DFT results

* cubic LiCu3 in Pm-3m: AM05 DOS near E_F (about ±0.4 eV) 0.286 states/eV per atom
* cubic Ga4As3N in P-43m: PBEsol (remark: doubtful) DOS near E_F (about ±0.4 eV) 0.107 states/eV per atom
* AlB2-type NbB2: PBEsol DOS near E_F (about ±0.4 eV) 0.331 states/eV per atom, arithmetic mean of the Voigt and Reuss shear moduli 219.9 GPa, polycrystalline Young's modulus (Hill) 531.4 GPa, c11 622.1 GPa, c12 120.3 GPa, c13 196.3 GPa [experimental value: Young's modulus 630 GPa]
* face-centered cubic Li: r2SCAN+D4 DOS near E_F (about ±0.4 eV) 0.476 states/eV per atom